First-principles data

When ClHORa [Pnma] is calculated with hybrid DFT (HSE06), the theoretical minimum direct energy gap is 6.17 eV, the theoretical band gap including spin-orbit coupling is 6.06 eV and the theoretical smallest same-k valence-to-conduction gap with SOC is 6.06 eV.

We ran hybrid DFT (HSE06) on C12H16Br2CuN4O4 [P2_1/c] and found that its theoretical minimum direct energy gap is 3.98 eV.

When F6MoSc [Fm-3m] is calculated with hybrid DFT (HSE06), the theoretical minimum direct energy gap is 4.16 eV.

We ran hybrid DFT (HSE06) on BaRbS4V [P2_1/m] and found that its theoretical minimum direct energy gap is 2.58 eV and its theoretical band gap including spin-orbit coupling is 2.50 eV.

When BC4CsN4 [I4_1/a] is calculated with DFT (r2SCAN), the theoretical minimum direct energy gap is 6.79 eV.

When CdCl2H2O2Yb [P3m1] is calculated with hybrid DFT (HSE06), the theoretical minimum direct energy gap is 0.39 eV.

When CsF6KPu [P-31c] is calculated with hybrid DFT (HSE06), the theoretical minimum direct energy gap is 4.00 eV.

When SnGe3Te4 [Pmn21] is calculated with GW (G0W0 from r2SCAN), the theoretical minimum direct energy gap is 0.83 eV, the spectral weight of the quasiparticle peak at the VBM is 0.75, the QP weight at the CBM is 0.75, the theoretical band gap including spin-orbit coupling is 0.76 eV and the theoretical smallest same-k valence-to-conduction gap with SOC is 0.76 eV.